Computed values

Formula, Space group, Method, Longitudinal speed of sound in a polycrystal [km/s], Transverse speed of sound in a polycrystal [km/s], Elastic Debye temperature [K]
orthorhombic NbRu3Ta, Cmcm, DFT-PBEsol, 5.310, 2.452, 331.0
cubic GaIrRhSc, F-43m, MACE-MPA-0 (machine-learned potential), 5.077, 2.572, 346.2
monoclinic F4Se3TeY4, Cm, DFT-PBEsol, 4.516, 2.299, 276.4
cubic RhSSc, F-43m, DFT-PBEsol, 5.544, 2.466, 324.3